Task: estimate the r²SCAN result for the (001) face of Sr2ZnAl (Amm2).
Answer: surface energy σ 0.40 J/m2

Task: estimate the r²SCAN result for the (111) face of Ba16LaAg8Sc7O32 (I4/mmm).
Answer: surface energy σ 0.81 J/m2

Q: What does r²SCAN give for the (100) face of ZnHfN2 (Pna2_1)?
A: The surface energy σ is 1.78 J/m2.

Task: estimate the r²SCAN result for the (100) face of Ca2SiSe4 (Pnma).
Answer: surface energy σ 0.48 J/m2

Q: What does r2SCAN+rVV10 give for the (100) face of KSbO3 (Fd-3m)?
A: The surface energy σ is 1.45 J/m2.

Q: What does r²SCAN give for the (100) face of PrRhSi2 (Cmcm)?
A: The surface energy σ is 1.57 J/m2.

Q: What does r²SCAN give for the (114) surface of NaPrMo2O8 (I-4)?
A: The surface energy σ is 0.70 J/m2.

Q: What does r²SCAN give for the (321) face of Tl2HgSiTe4 (I-42m)?
A: The surface energy σ is 0.22 J/m2.